{"formula": "Ge(111), with one H on each top Ge atom", "case": "etch step (*Ge)GeF3 + HF(g) → *GeH + GeF4(g) (HF breaking the last Ge-Ge back bond), 1.25 nm² cell", "xc": "HSE06-D3(BJ)//r2SCAN+rVV10 with a ωB97M-V cluster correction", "remark": "r2SCAN+rVV10 missed its lab check on barriers", "energy barrier from the adsorbed reactants to the transition state [eV]": 2.31, "TS energy relative to isolated reactants [eV]": 1.99, "backward barrier from the surface-bound products [eV]": 1.58}
{"formula": "clean monoclinic ZrO2(001) surface", "case": "etch step *ZrF3 + HF(g) → *ZrF3-F + H (on 1 F) (HF splitting its H-F bond; once the site has reacted with 3 HF), 1.07 nm² cell", "xc": "HSE06-D3(BJ)//r2SCAN+rVV10", "remark": "not checked against measurements; the surface is metastable, as it has a lower form", "energy barrier from the adsorbed reactants to the transition state [eV]": 0.78, "TS energy relative to isolated reactants [eV]": 0.14}
{"formula": "amorphous La2Si2O7", "case": "reaction La-O + H2S → La-SH + H-O of one molecule with one La-O bond, at one 2.41 Å bond picked for a low transition state, with the attacked La bonded to 7 O, and the leaving O to 1 Si and 2 La at angles of 97° and 121° to the bond", "xc": "rev-vdW-DF2 on r2SCAN+rVV10 geometries", "remark": "barely checked against measurements; a learned potential made the glass; other bonds change too; probably about 0.2 eV too low, to judge by coupled cluster on molecules; the search is unsure in glasses with a metal; includes the molecule's move from another atom, where it may react more easily; the attacked bond doesn't fully break", "barrier to reaction from the molecule's energetically most favourable state beside the bond [eV]": 0.13}
{"formula": "hydroxylated α-Al2O3(0001) surface bearing 15.3 bridging OH per nm²", "case": "reaction O-H* + Sn(tBu)(NMe2)3 → O-Sn(tBu)(NMe2)2* + HNMe2 (first ligand exchange), 1.37 nm² cell", "xc": "RPBE//r2SCAN+rVV10", "remark": "r2SCAN+rVV10 missed its lab check on barriers; a lower path may exist", "Ea (from the adsorbed state) [eV]": 1.38, "TS energy relative to isolated reactants [eV]": 2.19, "backward activation energy from the adsorbed product complex [eV]": 0.01}
{"formula": "Pt(111) clean surface", "case": "reaction Me* → CH2* + H* (ligand's decomposition on a metal; following CH4 → Me* + H), 1.07 nm² cell", "xc": "RPBE//r2SCAN+rVV10", "remark": "its electronic state is in doubt", "ΔE‡ [eV]": 0.91, "activation energy of the reverse reaction [eV]": 0.57}
{"formula": "otherwise H-terminated Si(110)", "case": "reaction I* + H* → HI(g) (recombinative desorption) at two bonded surface atoms (Si-I and Ge-H), 1.25 nm² cell", "xc": "HSE06-D3(BJ)//r2SCAN+rVV10 with a ωB97M-V cluster correction", "remark": "r2SCAN+rVV10 missed its lab check on barriers; the saddle may be that of another motion", "reaction barrier [eV]": 2.69, "backward activation energy from the adsorbed product complex [eV]": -0.01, "overall activation energy (maximum energy increase from any state to any later state, including desorption) [eV]": 2.86}
{"formula": "α-cristobalite SiO2(101) with 4.9 single silanols per nm²", "case": "reaction O-H* + AsCl3 → O-AsCl2* + HCl (first ligand exchange), 1.63 nm² cell", "xc": "rev-vdW-DF2//r2SCAN+rVV10", "remark": "r2SCAN+rVV10 missed its lab check on barriers", "Ea (from the adsorbed state) [eV]": 0.83, "TS energy relative to isolated reactants [eV]": 0.31, "backward activation energy from the adsorbed product complex [eV]": 0.41, "overall activation energy (maximum energy increase from any state to any later state, including desorption) [eV]": 0.83}
{"formula": "Si(111), with one H on each top Si atom", "case": "etch step (*Si)2SiI2 → the surface without it + SiI2(g) (SiI2 leaving; once the site has reacted with 1 HI), 1.15 nm² cell", "xc": "r2SCAN+rVV10", "remark": "this method missed its lab check on barriers; the saddle may be that of another motion", "E_act [eV]": 2.40, "overall activation energy (maximum energy rise from any state to any later state, desorption included) [eV]": 2.90}